Simulation summary

Compound & Symmetry & Case & Method & Remark & Result \\
\hline
zinc oxide & P6_3mc & WZ, isotropic in-plane tensile strain in (0001), out-of-plane σ_zz = 0 & RPBE & - & average biaxial true stress at 0.8% equibiaxial strain 1.58 GPa; average biaxial true stress at 2% equibiaxial strain 3.80 GPa; average biaxial true stress at 4% equibiaxial strain 7.06 GPa; average biaxial true stress at 6% equibiaxial strain 9.69 GPa; average biaxial true stress at 7.6% equibiaxial strain 10.9 GPa; average biaxial true stress at 8% equibiaxial strain 11.0 GPa \\
scandium trialuminide & Pm-3m & Cu3Au-type structure, (100) biaxial tension, in-plane strains equal, out-of-plane direction relaxed & RPBE & - & average biaxial true stress at 0.8% equibiaxial strain 1.53 GPa; average biaxial true stress at 2% equibiaxial strain 3.58 GPa; average biaxial true stress at 4% equibiaxial strain 6.34 GPa; average biaxial true stress at 6% equibiaxial strain 8.36 GPa; average biaxial true stress at 8% equibiaxial strain 9.65 GPa \\
aluminum arsenide & F-43m & (110) biaxial tension, equal in-plane strains, zero out-of-plane normal stress & GGA-PBEsol & - & average biaxial true stress at 12% equibiaxial strain 12.2 GPa; average biaxial true stress at 14% equibiaxial strain 13.0 GPa; average biaxial true stress at 16% equibiaxial strain 13.4 GPa; average biaxial true stress at 18% equibiaxial strain 13.5 GPa; average biaxial true stress at 20% equibiaxial strain 13.4 GPa; average biaxial true stress at 22% equibiaxial strain 13.0 GPa \\
TiN & Fm-3m & in biaxial tension in (110), equal strains in the plane, free along its normal & GGA-PBEsol & past the first instability in r2SCAN & average biaxial true stress at 8% equibiaxial strain 37.4 GPa \\